Computed values

According to r²SCAN+rVV10, C38H38O4 in P-1 has a density of states effective mass for electrons of 2.0 m_e, an electron effective density of states (Nc) at 300 K of 7e+19 cm^-3, an E_CB2 − E_CB1 of 0.14 eV, a hole effective mass mp* of 2.8 m_e, a hole density-of-states effective mass of 3.7 m_e and a valence band effective density of states Nv at 300 K of 1.8e+20 cm^-3. According to r2SCAN meta-GGA, MgTi in Cmme has a DOS at EF of 0.50 per eV per atom. At the r²SCAN+U shifted to the HSE06 gap level, Co3NiO8Pb in C2/m shows a refractive index at 589 nm nearly normal to the ac plane of 3.00, a refractive index n for 589 nm light polarised at 10° to the c axis of 3.12 and a refractive index at 589 nm nearly normal to the bc plane of 4.08. According to r2SCAN meta-GGA, KLiCN2 in P2/c has a nearest-neighbour bond length d(C–N) of 1.24 Å, a nearest-neighbour bond length d(Li–N) of 2.10 Å and a nearest-neighbour bond length d(K–N) of 2.84 Å.